Cd2SnSiAs4 in I-4 by DFT (r2SCAN) (remark: doubtful: two programs disagree under PBEsol) → ΔE_mix vs. I-42d CdSiAs2 and I-42d CdSnAs2 2.732 meV/atom